Compound	Space group	Functional	Phonon-limited resistivity at 300 K [μΩ cm]
trigonal BaSrCu$_{2}$Si$_{2}$	P$\bar{3}$m1	DFT (PBEsol)	27